Computed values

formula & symmetry & system & method & remark & result & experimental value \\
\hline
YScGa4 intermetallic & Imm2, #44 & (112) facet & r²SCAN & - & surface energy 1.07 J/m² & - \\
gallium aluminum selenide (GaAlSe3) & Pnma, #62 & - & r²SCAN+rVV10 & - & bulk modulus 40 GPa & - \\
aluminum uranium molybdenum oxide (Al3UMo4O20) & P-1, #2 & - & r²SCAN+U & - & volume 15.0 Å³ per atom & - \\
PdHg3 intermetallic & Cmcm, #63 & - & r²SCAN & - & formation energy -0.03 eV per atom & - \\
Hf2Zr5B4N4 & R-3m, #166 & (0001) facet & r²SCAN & - & surface energy 2.61 J/m² & - \\
Ti2Si2O7 & C2/m & - & r²SCANh & - & calculated band gap 2.39 eV & - \\
strontium palladium oxide (SrPd3O4) & Pm-3n, #223 & - & r²SCAN+rVV10 & - & shear modulus 72 GPa; Young's modulus 191 GPa & - \\
gallium(III) sulfide & Imm2, #44 & - & HSE06 with spin-orbit coupling where it matters, averaged at 300 K, over all directions & - & mean hole mass in HSE06 1.07 mₑ & - \\
rhombohedral lead zirconate & R3c, #161 & - & r²SCAN & - & bulk modulus 82 GPa & PbZrO3 (Pbam): bulk modulus 102 GPa \\
ScSbO4 & P-421m, #113 & - & HSE & - & calculated band gap 3.93 eV & - \\
Lu2YC & R-3m & - & r²SCAN+D4 & - & formation energy -0.36 eV per atom & - \\
Ba3Si6O12N2 & P-3, #147 & (0001) facet & r²SCAN & may be polar & surface energy 1.34 J/m² & - \\
cadmium beryllium selenide (CdBeSe2) & I-42d, #122 & - & r²SCAN+rVV10 & - & volume 21.9 Å³ per atom & - \\
rubidium magnesium oxide (Rb6Mg2O5) & P42/mnm, #136 & - & HSE & - & magnetic moment 0.00 μB per atom & - \\
LiHgZnInS4 & I-4, #82 & - & r²SCAN+rVV10 & - & magnetic moment 0.00 μB per atom & - \\
magnesium zinc oxide (MgZnO2) & I-42d, #122 & - & r²SCAN & - & volume 11.8 Å³ per atom & - \\
titanium molybdenum nitride (Ti3MoN5) & Cm, #8 & - & r²SCAN & - & calculated band gap 0.00 eV & - \\
Li2Al2GeTe6 & I-42d, #122 & - & a fit to the RPA's screening (on r²SCAN's bands) & - & inverse range of the screening 1.12 Å⁻¹ & - \\
calcium mercury zinc telluride (CaHg2ZnTe4) & I-42m, #121 & (001) facet & r²SCAN+rVV10 & - & surface energy 0.22 J/m² & - \\
Cs2Zr27Bi18N18 & P3m1 & - & r²SCAN & - & shear modulus 18 GPa; Young's modulus 47 GPa & - \\
Cd5SeS4 & R3m, #160 & silver interstitial defect & r²SCAN+rVV10 & - & volume that one added Ag atom takes up 19.7 Å³; change of the cell's net moment with one Ag atom added 0.00 μB & - \\
yttrium copper tin sulfide (Y3CuSnS7) & P63, #173 & - & derived from HSE06, and from the study of doping limits (r²SCAN, against HSE06's band edges) & - & span between the two doping limits 1.29 eV & - \\
potassium lead fluoride (K4PbF6) & R-3c, #167 & - & DD-r²SCANH with spin-orbit coupling & - & excess of the least direct gap over the band gap by DD-r2SCANH 0.00 eV & - \\
magnesium mercury zinc oxide (Mg24HgZn7O32) & P4/mmm, #123 & - & HSEsol & - & volume 9.4 Å³ per atom & - \\
perovskite SrIrO3 & Pnma & (110) surface & r²SCAN & - & surface energy 1.22 J/m² & - \\
lithium strontium arsenide (LiSrAs) & Pnma, #62 & - & r²SCAN & - & formation energy -1.21 eV per atom & - \\
realgar (tetraarsenic tetrasulfide) & - & (111) facet & r²SCAN+rVV10 & - & surface energy 0.17 J/m² & - \\
LiMgGaP2 & Fdd2 & (100) surface & r²SCAN & - & ionization energy 5.03 eV & - \\
Ba8Ta14WTcO48 & P312 & - & r²SCAN & - & density 6.91 g/cm³; energy above competing phases 30 meV/atom; cohesive energy 7.02 eV/atom & - \\
CdSiTe3 & P42/mnm & - & r²SCAN+rVV10 & - & volume 34.8 Å³ per atom & - \\
praseodymium palladium tin oxide (Pr2PdSnO7) & Imma, #74 & neutral oxygen monovacancy, O-rich & r²SCAN & - & formation energy 2.19 eV & - \\
calcium ruthenium oxide (Ca4RuO6) & R-3c, #167 & - & r²SCAN & - & density 4.25 g/cm³; energy above competing phases 15 meV/atom; cohesive energy 5.56 eV/atom & - \\